With DFT (r2SCAN), we obtain for monoclinic ordered Ga0.5Al1.5NP [Pm, no. 6] a shortest P nearest-neighbour distance of 2.281 angstrom and a longest P–X distance (X = first-shell neighbor) of 2.365 angstrom.